* AgGe₂Br₅ (110) (#12): r²SCAN+rVV10 surface energy 0.21 J/m²
* Ba₂PbSbO₆ (112) (#12): r2SCAN meta-GGA surface energy 0.69 J/m²
* TlEu₆Ag₃Te₁₄ (112̄0) (#193): r²SCAN+rVV10 surface energy 0.54 J/m²
* CoNi3P8 (R-3), (02-21) surface, no spin: r2SCAN meta-GGA surface energy 1.28 J/m²
* spinel LiTi₂O₄ (100) (#227): r2SCAN meta-GGA surface energy 1.12 J/m²
* Li2CaSnS4 (I-42m), (101) surface: r²SCAN+rVV10 surface energy 0.57 J/m²
* Mg₂GaSbN₄ (010) (#7): r2SCAN meta-GGA surface energy 1.42 J/m²
* BaLaY₃Si₃O₁₃ (112̄) (#4): r2SCAN meta-GGA (remark: perhaps lowered by a distortion) surface energy 1.23 J/m²
* InGa7N8 (Cm), (021) surface: r2SCAN meta-GGA surface energy 1.74 J/m²
* PbBi₂Si₃O₉(TeO₃) (#198), (110) surface: r2SCAN meta-GGA (remark: perhaps lowered by a distortion) surface energy 1.00 J/m²
* Mg₂RhPdIn₂ (111) (#115): r2SCAN meta-GGA surface energy 1.16 J/m²
* Ti₃Fe₄SiTe₂ (112̄0) (#156), spin-restricted: r²SCAN+rVV10 surface energy 2.20 J/m²
* BaLaGaO₄ (210) (#19): r2SCAN meta-GGA surface energy 1.01 J/m²
* Sr2AgCd2V3O12 (I41/acd), (110) surface: r2SCAN meta-GGA surface energy 1.06 J/m²
* TiB12 (Fm-3m), (331) surface: r2SCAN meta-GGA surface energy 2.47 J/m²
* LiTl₂CrF₆ (331) (#225): r2SCAN meta-GGA surface energy 0.32 J/m²
* ScB12 (Fm-3m), (110) surface: r2SCAN meta-GGA surface energy 2.62 J/m²
* InSnGeAs (010) (#31): r²SCAN+rVV10 surface energy 0.67 J/m²
* Ru₃OsSi₄ (011̄8) (#166): r2SCAN meta-GGA surface energy 1.75 J/m²
* half-Heusler LuNiBi (F-43m), (110) surface, no spin: r2SCAN meta-GGA surface energy 1.27 J/m²
* BaCdSnP₂ (0001) (#166): r2SCAN meta-GGA surface energy 0.23 J/m²
* Na2MoO4 (Fd-3m), (210) surface: r2SCAN meta-GGA surface energy 0.62 J/m²
* YAc3Be4O10 (P1), (1-11) surface: r2SCAN meta-GGA surface energy 1.13 J/m²
* spinel MgFe₂O₄ (100): r²SCAN+U (remark: may be polar) surface energy 1.48 J/m²
* Al3AsS6 (P63), (10-10) surface: r2SCAN meta-GGA surface energy 0.45 J/m²
* B-type Dy₂Si₂O₇ (010): r2SCAN meta-GGA surface energy 1.32 J/m²
* Rb₂W₃O₉(TeO₃) (#159), (101̄2) surface: r2SCAN meta-GGA surface energy 0.51 J/m²
* InGaSe3 (Cm), (20-1) surface: r²SCAN+rVV10 surface energy 0.52 J/m²
* TiRuGe (101̄1) (#189): r2SCAN meta-GGA surface energy 1.82 J/m²
* Li₂SrCaCu₂Si₂S₈ (110) (#1): r2SCAN meta-GGA surface energy 0.41 J/m²
* LiIn₃GaP₃TeS (061) (#5): r²SCAN+rVV10 surface energy 0.72 J/m²
* KCu4Se3 (P4/mmm), (103) surface: r2SCAN meta-GGA (remark: perhaps lowered by a distortion) surface energy 0.26 J/m²